Computed values

With PBEsol, we obtain for BiScO$_{2}$Se [Cmcm] (remark: doubtful: the cell and its end members may not have kept one structure) an alloy formation enthalpy from the I4/mmm parent compounds Bi$_{2}$O$_{2}$Se and Sc$_{2}$O$_{2}$Se of 39.29 meV/atom.

With r2SCAN, we obtain for BiSc$_{3}$O$_{4}$Se$_{2}$ [Amm2] (remark: doubtful: it includes the strain energy of another functional's geometry) an alloy formation enthalpy from the I4/mmm parent compounds Bi$_{2}$O$_{2}$Se and Sc$_{2}$O$_{2}$Se of 34.44 meV/atom.